Calculated properties

When the reaction [C4H10O3P]* + Ru(tmm)(CO)3 → [C4H10O3P]Ru(tmm)(CO)2* + CO (Ru(tmm)(CO)3 = tricarbonyl(trimethylenemethane)ruthenium) at a full inhibitor layer of butylphosphonic acid (bound by BuPO3H2 + OH* → PC4H10O3* + H2O; 3.4 per nm²), less one molecule per cell, on amorphous SiO2 surface bearing 4.1 OH groups per nm² (1.45 nm² cell, gas at 10 Pa) is calculated with transition-state theory on rev-vdW-DF2//r²SCAN+rVV10 (remark: not checked against measurements; an unconfirmed saddle; one patch of a glass that a learned potential made; the slab has a lower form; with estimated vibrations), the log10 of the net rate per site in s⁻¹ at 150 °C, ignoring competing reactions is -15.0, the log10 of the net rate per site in s⁻¹ at 250 °C, ignoring competing reactions is -12.5 and the log10 of the net rate per site in s⁻¹ at 350 °C, ignoring competing reactions is -10.7.